Computed values

According to TASK, an O vacancy near the interface of amorphous ZrO2 on amorphous Al2O3 (0.1 Å into the amorphous Al2O3 from interface 1) (remark: one site in one model; one charge is only metastable; the glass itself may hold the carrier; the defect moves or rebonds away from this site; a nearby site is lower; a lower state of another sort isn't counted; the same calculation in HSE06 missed its lab check) has a (+1/0) charge transition level above the a-ZrO₂ VBM of 5.38 eV.